the AlF<sub>3</sub>-loss channel giving AlF<sub>3</sub>⁻ in gas-phase DEA to (AlF<sub>3</sub>)2 was studied in PBE0-D3(BJ)//ωB97X-D3(BJ) (remark: not checked against measurements), where its thermodynamic threshold energy at 0 K equals 1.00 eV.

Within B2GP-PLYP-D3(BJ)//ωB97X-D3(BJ), F⁻ production by DEA to gas-phase CoF<sub>2</sub> with CoF as the neutral fragment (remark: not checked against measurements; a ground state's spin is unsure) is found to have a thermodynamic threshold energy at 0 K of 2.16 eV.

the gas-phase dissociative ionization e⁻ + AlMe(SH) → Al(SH)⁺ + CH3 + 2 e⁻ was studied in B2GP-PLYP-D3(BJ)//ωB97X-D3(BJ) (remark: not checked against measurements), where its thermodynamic threshold energy at 0 K equals 10.14 eV.

the gas-phase EI fragmentation PtF<sub>2</sub> + e⁻ → [PtF]⁺ + F + 2e⁻ was studied in PBE0-D3(BJ)//ωB97X-D3(BJ) (remark: not checked against measurements; a ground state's spin is unsure), where its thermodynamic threshold energy at 0 K equals 14.36 eV.

the gas-phase ion-pair formation e⁻ + GaCl(NEt2) → GaCl⁻ + NEt2⁺ (rearranged) + e⁻ was studied in PBE0-D3(BJ)//ωB97X-D3(BJ) (remark: not checked against measurements), where its thermodynamic threshold energy at 0 K equals 5.70 eV.

the gas-phase EI fragmentation Si<sub>2</sub>HCl<sub>5</sub> + e⁻ → [Si(SiCl<sub>3</sub>)Cl<sub>2</sub>]⁺ + H + 2e⁻ (parent molecule: pentachlorodisilane) was studied in CCSD(T)//ωB97X-D3(BJ) (remark: not checked against measurements), where its thermodynamic threshold energy at 0 K equals 11.31 eV.

Within ωB97M-V//ωB97X-D3(BJ), the gas-phase dissociative ionization e⁻ + AsH2(NHtBu) → AsH2 + NHtBu⁺ (rearranged) + 2 e⁻ (remark: not checked against measurements) is found to have a thermodynamic threshold energy at 0 K of 7.41 eV.

the gas-phase dissociative electron attachment e⁻ + SiFBrI → SiFI⁻ + Br was studied in r²SCAN-D4//ωB97X-D3(BJ) (remark: not checked against measurements), where its thermodynamic threshold energy at 0 K equals 1.16 eV.

neutral loss of OH on electron ionization of gaseous TiCl(OH)<sub>2</sub> (products: TiCl(OH)⁺ + OH + 2 e⁻) was studied in B2GP-PLYP-D3(BJ)//ωB97X-D3(BJ) (remark: not checked against measurements), where its thermodynamic threshold energy at 0 K equals 12.46 eV.

the gas-phase ion-pair formation e⁻ + Ta(NEt2) → Ta⁻ + NEt2⁺ (rearranged) + e⁻ was studied in B2GP-PLYP-D3(BJ)//ωB97X-D3(BJ) (remark: not checked against measurements; spin-contaminated; an atom's spin-orbit lowering may be too small), where its thermodynamic threshold energy at 0 K equals 8.86 eV.

the gas-phase dissociative ionization e⁻ + AlH2(CF3) → AlH2 + CF3⁺ + 2 e⁻ was studied in r²SCAN-D4//ωB97X-D3(BJ) (remark: not checked against measurements), where its thermodynamic threshold energy at 0 K equals 12.21 eV.

the gas-phase ion-pair formation e⁻ + RuMeF3 → RuF3⁻ + CH3⁺ + e⁻ was studied in CCSD(T)//ωB97X-D3(BJ) (remark: not checked against measurements; a ground state's spin is unsure), where its thermodynamic threshold energy at 0 K equals 8.79 eV.